According to HSEsol, AlCdSiN3 [P21, #4] ((100)-plane biaxial strain: +3%) has a theoretical E_g of 3.19 eV.